First-principles data

[WC] Sc4RuNi2Zn [R-3m, #166] (remark: doubtful: it includes the strain energy of another functional's geometry): formation enthalpy = -0.52 eV per atom
[TM] VMnCoGe [P4mm, #99]: formation enthalpy = -0.28 eV per atom
[MACE-MPA-0 (machine-learned potential)] Nb4Mn4Ni4GaSi3 [P-43m, #215]: formation enthalpy = -0.24 eV per atom
[r2SCAN+rVV10] Sn2As2Te5 [P3m1, #156], P3m1 order with 21% unlike pairs: formation enthalpy = -0.10 eV per atom
[r2SCAN+D3(BJ)] TiZr3S4Se4 [P3m1, #156]: formation enthalpy = -1.64 eV per atom
[DFT (LDA)] HfMoS2Te2 [P-6m2, #187]: formation enthalpy = -0.92 eV per atom
[AM05] TaW2Ga [Ama2, #40] (remark: doubtful: it includes the strain energy of another functional's geometry): formation enthalpy = -0.06 eV per atom
[DFT (LDA)] ordered MgS0.6Se0.4 [Immm, #71] (remark: doubtful: it includes the strain energy of another functional's geometry): formation enthalpy = -1.39 eV per atom